DFT results

When the (100) surface of Ag₄Al₅ intermetallic (I4/mmm, No. 139) (12.8 Å film) is calculated with HSE06 (remark: doubtful: it includes the strain energy of another functional's geometry), the surface energy is 0.77 J/m2.
We ran r2SCAN on the (010) surface of La₆Ru₂Zn intermetallic (C2/m, No. 12) (10.5 Å film) and found that its surface energy is 0.76 J/m2.
When the (001) surface of ScIrAl2 (Cmcm) (10.5 Å film) is calculated with TM (remark: doubtful: it includes the strain energy of another functional's geometry), the surface energy is 1.94 J/m2.
When the (112̄0) surface of Sc₂AuGa₃ intermetallic (P3m1, No. 156) (6.5 Å film) is calculated with r2SCAN+SOC (remark: doubtful: it includes the strain energy of another functional's geometry), the surface energy is 1.48 J/m2.
We ran r2SCAN on the (001) surface of GaNbO₄ (gallium niobium oxide) (P2/c, No. 13) (9.9 Å film) and found that its surface energy is 1.41 J/m2.
We ran SevenNet-0 (machine-learned potential) on the (010) surface of BaLaNO (Pca21) (8.6 Å film) and found that its surface energy is 0.28 J/m2.
We ran LDA on the (010) surface of MgTe2 (Pnnm) (7.0 Å film) (remark: doubtful: it includes the strain energy of another functional's geometry) and found that its surface energy is 0.38 J/m2.
When the (112̄0) surface of KIrS₂ (potassium iridium sulfide) (R3m, No. 160) (16.6 Å film) is calculated with r2SCAN+SOC (remark: doubtful: it includes the strain energy of another functional's geometry), the surface energy is 0.92 J/m2.